Computed values

Task: estimate the r2SCAN result for the Si(111) surface with 2/3 ML of H and 1/3 ML of Br at a strain of −1%.
Answer: vacuum level relative to the conduction band minimum 4.52 eV

Q: What does HSE06 hybrid DFT give for ⅓ CN + ⅓ H + ⅓ SiH3 on the C face of 3C-SiC(111) at +2.6% strain?
A: The vacuum level relative to the conduction band minimum is 5.71 eV.